Calculated properties

formula, symmetry, case, theory, remark, result
D022 TaPd3, No. 139, "Lu at the Pd position (site 1 of 2), 1 of 27 replaced", PET-OMat-S (machine-learned potential), -, substitutional energy 1.02 eV
CaNi4Au8, C2/m, "neutral Au interstitial, 26-atom cell, from the pure elements", r²SCAN+rVV10, doubtful: it includes the strain energy of another functional's geometry, defect formation enthalpy ΔHf 1.94 eV
Ti2WAl, No. 225, "Hf at the Ti position, 1 of 16 replaced", rev-vdW-DF2, -, density of states within about 0.4 eV of the Fermi energy 0.685 states/eV per atom
TaW4MoN6, P3m1, -, r2SCAN, -, a 2.948 Å; c 18.97 Å
(110)-oriented La2YCu3O6 surface, No. 12, 3.6 Å thick layer, PBEsol, -, electron affinity χ 2.23 eV
InSbSnS, R3m, "(11-20) surface, 4.8 Å film", PBEsol, -, VBM depth below vacuum 5.00 eV
Zn2TiO4, P4322, "Si substituting for Zn (6-fold site), 1 in 8", r²SCAN+rVV10, -, substitutional energy -0.99 eV
Pd2AuCu2, Cmcm, -, EAM (force field), doubtful: it relaxed to a cell whose proportions differ from the given one's by over 8%, cell volume per atom 14.1 Å³/atom
CsCrTe2, No. 12, -, PBEsol+SOC, -, magnetic moment per atom 0.75 μB/atom
PtAg3, I4/mmm, -, EAM (force field), -, elastic modulus C44 66.01 GPa; VRH Poisson's ratio 0.360; isotropic aggregate VP 3.899 km s⁻¹; transverse acoustic velocity vT in polycrystalline form 1.823 km s⁻¹; elastic-constant Debye temperature TD 243.3 K
(10-10)-oriented SrPd2Al surface, No. 194, 11.3 Å thick layer, GAM, -, density of states within about 0.2 eV of the Fermi energy 0.641 states/eV per atom
(10-10)-oriented Au3Bi5Sb surface, No. 157, 11.7 Å thick layer, r2SCAN, -, E_vac − EF 4.09 eV
(10-11)-oriented Mg3Ga surface, No. 166, 10.4 Å thick layer, PBEsol, "doubtful: the cells may differ in a second way, such as a distortion that only some of them made, so their differences needn't come from the stated change", E_vac − EF 3.73 eV
AgZnIn, No. 156, "Sn at the In position, 1 of 9 replaced", PBEsol, -, density of states within about 0.4 eV of the Fermi energy 0.327 states/eV per atom
(11-20)-oriented K2MgCoH6 surface, No. 164, 11.5 Å thick layer, PBEsol, -, E_vac − EF 2.54 eV
VCrGe2O8, No. 44, -, LDA, doubtful: it includes the strain energy of another functional's geometry, heat of formation -2.26 eV/atom
(001)-oriented TiPd2 surface, No. 139, 12.9 Å thick layer, r2SCAN, -, E_vac − EF 4.61 eV
orthorhombic ZnSiN2, -, "Sb at the Si position, 1 of 8 replaced", r²SCAN+rVV10, -, calculated largest energy gap near the Fermi level 2.106 eV; calculated ε(lowest unoccupied) − ε(highest occupied) 0.256 eV
CaSnSeS, No. 119, -, PBEsol+D3(BJ), -, bulk modulus B 63 GPa
L12 AuCu3, Pm-3m, "Be substituting for Au, 1 in 8", PBEsol, doubtful, density of states within about 0.4 eV of the Fermi energy 0.310 states/eV per atom
(101)-oriented Fe6Co surface, No. 139, 8.3 Å thick layer, r2SCAN, -, E_vac − EF 3.86 eV
Ca2Rh3CuSb4, C222, "Na substituting for Ca, 1 in 6", optB88-vdW, -, density of states within about 0.4 eV of the Fermi energy 0.563 states/eV per atom
CoNi14Cu, No. 38, -, PBEsol, -, density of states within about 0.4 eV of the Fermi energy 1.476 states/eV per atom; spin polarization near EF -65.07 %; largest atomic spin magnetic moment 1.749 Bohr magnetons
Cd3SeTe2, No. 9, "Sb at the Se position, 1 of 6 replaced", r2SCAN, -, a 7.874 Å; b-axis length 13.59 Å; c 7.925 Å; avg. dopant–NN distance (4 neighbors) 2.773 Å; atomic volume change ΔΩ/Ω0 1.012 %